DFT results

ordered Ge2Sn0.5Si0.5N4 [Pm, No. 6] by PBE+D3(BJ) (remark: doubtful: it includes the strain energy of another functional's geometry) → mixing energy relative to Ge2SiN4 and Ge2SnN4 in the Pm structure 28.39 meV per atom